First-principles data

SrAuIn2Ge (I4mm), +1% uniaxial strain along [110], other dimensions held
functional: PET-OMat-S (machine-learned potential)
wavenumber of the lowest-lying optical phonon at the Brillouin zone centre (negative if imaginary): 48.10 cm-1

LaNiO₄ (P1̄), -2% uniaxial strain along [001]
functional: HISS
volume: 12.7 Å³ per atom

Zr2AlC MAX phase (P63/mmc)
functional: HSE06
wavenumber of the lowest-lying optical phonon at the Brillouin zone centre (negative if imaginary): 70.11 cm-1

strontium hexafluorosilicate (Fm3̄m)
functional: N12
remark: without LO-TO splitting
highest phonon wavenumber at q = 0 (without LO–TO splitting): 708 cm-1